With r²SCAN+rVV10, we obtain for monoclinic Bi2AcTl3Te6 in C2/m an energy above hull of 24 meV/atom, a cohesive energy of 3.24 eV/atom, a density of 7.69 g/cm³ and a formation energy with spin-orbit coupling of -0.587 eV/atom. With r2SCAN meta-GGA, we obtain for tetragonal Pt3Pd in I4/mmm a sizes of spin moments (with spin-orbit coupling, Pd) of 0.00 μB, a sizes of spin moments (with spin-orbit coupling, Pt) of 0.00 μB and a net spin moment (with spin-orbit coupling) of 0.00 μB per formula unit. Calculations on orthorhombic In7Pd5Ca in Imm2 with r2SCAN meta-GGA yield a width of hyperbolic range of 0.00 eV and a mean interband ε2 from 800 to 2500 nm of 53. With r2SCAN meta-GGA, we obtain for tetragonal Sc4CBi2 in I4/mmm a nearest neighbours (Sc–C) of 2.25 Å and a nearest neighbours (Sc–Bi) of 3.07 Å. Calculations on NiMnVS4 in Imma with r2SCAN meta-GGA yield a bulk modulus of 81 GPa. Calculations on tetragonal Ga9In2Mg in P4/mmm with r2SCAN meta-GGA yield a volume of 20 Å³/atom. Calculations on TaRh5Zn4 in P4/mmm with r2SCAN meta-GGA yield a resistivity times mean free path along worst axis of 24.1 ×10⁻¹⁶ Ω m². Calculations on tetragonal Pd7ZrSb2 in I4/mmm with r2SCAN meta-GGA yield a colour CIELAB (L*) of 82, a colour CIELAB (a*) of -3, a colour CIELAB (b*) of 2 and a colour CIELAB (C*) of 4. Calculations on tetragonal In2Rh3Nb in P4/mmm with r2SCAN meta-GGA yield an elastic constant (C11) of 275 GPa, an elastic constant (C12) of 129 GPa, an elastic constant (C13) of 155 GPa, an elastic constant (C33) of 257 GPa, an elastic constant (C44) of 97.4 GPa and an elastic constant (C66) of 67.6 GPa. Calculations on rhombohedral Co9HfMg2 in R-3m with r2SCAN meta-GGA yield a quadrupole coupling size (Hf) of 1960 MHz and a highest NQR line (Hf) of 420 MHz. With r2SCAN meta-GGA, we obtain for Li3ScNp2Se6 in C2/m an effective density of valence states at 300 K of 1.6e+19 per cm³, a distance to the next valence band of its spin of 0.11 eV and a distance to the valence top of the other spin of 1.49 eV. With r²SCAN+U, we obtain for rhombohedral Pu3RbCs2F12 in R-3m a sizes of spin moments (with spin-orbit coupling, Pu) of 4.16 μB and a net spin moment (with spin-orbit coupling) of 14.57 μB per formula unit.